First-principles data

Q: What does rev-vdW-DF2 give for Pd2CuZn6 [P-62m]?
A: The near-Fermi-level density of states (DOS, window half-width ≈ 0.2 eV) is 0.266 states/eV per atom.